First-principles data

PBEsol gives the (10-11) In3MgSc5 surface (space group No. 193) (remark: perhaps lowered by a distortion) a surface energy σ of 1.40 J m-2.